Computed values

HSE06 predicts that BaZrCo₂ [P4/mmm, no. 123] has a volume per atom of 22.3 Å^3/atom. SOGGA predicts that Al2ScSn [P4/mmm] (on the lattice of Mg2ScSn) (remark: doubtful) has a mean carrier speed at the Fermi energy of 5.589 10⁵ m/s.